DFT results

## α-cristobalite SiO$_{2}$(101) surface with 4.9 single silanol groups per nm², C atom (in C6H20HfN3O3Zr; bonded to 3 H and N; one of 6 alike) of the adsorbed product of the step Hf-O-H* + Zr(NMe2)4 → Hf-O-Zr(NMe2)3* + HNMe2 (earlier: HfCl4 binds at O-H and loses Cl as HCl, then H2O replaces the grafted group's Cl with OH, releasing HCl (three times)), coverage 0.61 per nm²
r²SCAN ΔSCF on r²SCAN+rVV10 geometries results
remark: not checked against measurements; the product may have lower forms
core-level C 1s binding-energy shift (relative to C bonded to 3 H and N in gaseous Zr(NMe2)4): -0.22 eV
initial-state part of the C 1s shift (relative to C bonded to 3 H and N in gaseous Zr(NMe2)4): 0.40 eV
final-state (screening) part of the C 1s shift (relative to C bonded to 3 H and N in gaseous Zr(NMe2)4): -0.62 eV